## WCl₆* + Si* -> WCl₅* + SiCl* step on the Si-terminated tetragonal WSi₂(112) slab
harmonic transition-state theory on RPBE//rev-vdW-DF2 results
log10 of the forward rate coefficient in s⁻¹ per surface site at 200 °C, for unit coverages of the reactants: 5.1
log10 of the forward rate coefficient in s⁻¹ per surface site at 300 °C, for unit coverages of the reactants: 6.5
log10 of the forward rate coefficient in s⁻¹ per surface site at 400 °C, for unit coverages of the reactants: 7.4
log10 of the site-normalized backward rate constant in s⁻¹ at unit coverages, 300 °C: 3.1

## elementary step *Si(CH₃)₃(OC(CH₃)(CHC(CH₃)(O))) → *Si(CH₃)₂(OC(CH₃)(CHC(CH₃)(O))) + *CH₃ over Ir(111)
harmonic transition-state theory on r2SCAN+rVV10//rev-vdW-DF2 results
remark: the same calculation in rev-vdW-DF2 missed its lab check on barriers
log10 kf(200 °C) in s⁻¹: -0.1
log10 kf(300 °C) in s⁻¹: 1.9
log10 kf(400 °C) in s⁻¹: 3.3
log10 of the site-normalized backward rate constant in s⁻¹ at unit coverages, 300 °C: -5.9
log10 of the reaction probability per gas-surface collision at 300 °C: 0.0

## reaction SiH2* → SiH* + H* on Si-terminated ZrSi2(021) (axes c < a < b)
harmonic transition-state theory on RPBE//rev-vdW-DF2 results
log10 kf(200 °C) in s⁻¹: 11.0
log10 kf(300 °C) in s⁻¹: 11.4
log10 kf(400 °C) in s⁻¹: 11.7
log10 of the site-normalized backward rate constant in s⁻¹ at unit coverages, 300 °C: 6.7

## SiClF* → SiF* + Cl* on the Si-terminated Mo₃Si(110) surface
harmonic transition-state theory on optB88-vdW//rev-vdW-DF2 results
remark: the same calculation in rev-vdW-DF2 missed its lab check on barriers
log10 kf(200 °C) in s⁻¹: 7.9
log10 kf(300 °C) in s⁻¹: 8.8
log10 kf(400 °C) in s⁻¹: 9.4
log10 of the site-normalized backward rate constant in s⁻¹ at unit coverages, 300 °C: 9.7